| crystal | space group | system | method | result |
|---|---|---|---|---|
| MoW3S4Se4 | P3m1 | -1.2% [1-100] uniaxial strain | PBE+D3(BJ) | cell volume per atom 18.4 Å³ per atom |
| ReMoS3Se | - | atomically thin sheet, uniaxially strained by +1.5% along a shortest lattice vector | GGA-PBEsol | calculated bandgap 0.00 eV |
| NiRuAl5 intermetallic | R3m | - | PET-OMat-S (machine-learned potential) | shear modulus (VRH average) 38.11 GPa; VRH Young's modulus 102.7 GPa; elastic constant C11 162.3 GPa; elastic constant C12 72.93 GPa; elastic constant C13 87.13 GPa; elastic constant C33 194.5 GPa |
| WSi3C4 | P3m1 | +1.5% isotropic strain within the (0001) plane | GGA-PBE | density of states within about 0.4 eV of the Fermi energy 0.194 states/eV per atom; strain energy per atom 7.576 meV atom⁻¹; mean biaxial stress (tension positive) 7.108 GPa |